Simulation summary

Si(001)-(2×1):H surface, band of the antisymmetric B-H stretch of BH2 bonded to two Si (one mode per cell) at the reacting site after the step BH3(g) + H* → BH2* + H2(g) (at a surface Si atom), 2.4 nm² per periodic cell / r²SCAN+rVV10 (remark: the product may have lower forms) / harmonic wavenumber 2541 cm-1 / anharmonic wavenumber (Morse estimate) 2437 cm-1 / harmonic wavenumber with D in place of H 1897 cm-1
hydroxylated α-cristobalite SiO2(101) (single silanols, 4.9 OH/nm²), band of the O-H stretch of hydrogen-bonded OH bonded to Si (the lower in wavenumber of 2 such; one mode per cell) at the reacting site after the step Hf-O-H* + SiCl4 → Hf-O-SiCl3* + HCl (earlier: HfCl4 binds at O-H and loses Cl as HCl, then H2O replaces the grafted group's Cl with OH, releasing HCl (three times)), 1.6 nm² per periodic cell / rev-vdW-DF2 (remark: such values missed their lab check in r2SCAN+rVV10; the product may have lower forms) / harmonic wavenumber 3302 cm-1